Computed values

r²SCAN run on cubic CoPtAs (cobalt platinum arsenide) in F4̄3m, on the lattice of CoNiAs finished: Debye temperature derived from elastic moduli = 243.7 K
r²SCAN run on tetragonal Al₃N₂As in I4̄m2 finished: Debye temperature derived from elastic moduli = 616.5 K
GGA-PBEsol run on orthorhombic Ca-Mg-Cu compound Ca₂MgCu₂ in Immm finished: Debye temperature derived from elastic moduli = 280.3 K
GGA-PBEsol run on rhombohedral Bi₆TeO₁₂ in R3̄ finished: Debye temperature derived from elastic moduli = 245.0 K